Simulation summary

GGA-PBEsol run on cubic BAs, Sn_As, charge state -1 finished: nearest-neighbor Sn–B distance (4 B atoms) = 2.20 Å, stretching force constant between tin and each of its 4 nearest boron atoms = 9.5 eV/Å²